[In(HSO$_4$)(H$_2$O)$_5$]²⁺ in aqueous solution, octahedral, singlet, ligand bound by 1 sulfuryl O, protonated at sulfuryl O; ligand, in any protonation state: sulfate by B3LYP-D4/C-PCM with no outer waters → bond length from In to the ligand's sulfuryl O 2.188 Å, d$_{min}$(In–OH2) 2.190 Å, longest In–O(H2O) bond 2.206 Å